Simulation summary

compound; space group; case; theory; result
Zn₃Al₅SiSb₃Te₄; Pm; wavelength: 258; HSE06 with independent particles, at long wavelengths; "HSE06 independent-particle refractive index in the long-wavelength limit 2.90; long-wavelength birefringence in the independent-particle approximation with HSE06 bands 0.015"
ordered Au₃Sn₃.₅Si₁.₅P₆; C2; -; r2SCAN+rVV10; bulk modulus 82 GPa